B3 C1 Ni8 in P422, +2.4% (110) biaxial strain
functional: r²SCAN
strain normal to the (110) plane: -1.853 %

Co5 Pd1 in P4/mmm, -1.5% (110) biaxial strain
functional: GGA-PBEsol
strain normal to the (110) plane: 1.724 %